First-principles data

| compound | symmetry | system | method | remark | smallest-magnitude principal value of the ¹⁷⁷Hf hyperfine tensor [MHz] | intermediate-magnitude principal value of the ¹⁷⁷Hf hyperfine tensor [MHz] | largest-magnitude principal value of the ¹⁷⁷Hf hyperfine tensor [MHz] |
|---|---|---|---|---|---|---|---|
| orthorhombic HfO2 (hafnium oxide) | Pca21, no. 29 | Mg_Hf–Ta_Hf, charge 0, spin 1/2, about C1 symmetry, nucleus: Hf with 7 O at 2.02 to 2.26 Å, 2.24 Å from the atom with the most spin | HSE06 hybrid DFT | this charge is never the stable one; the electron may be partly the host's own; the isotropic part lacks core polarization | -15.1 | -15.9 | -16.3 |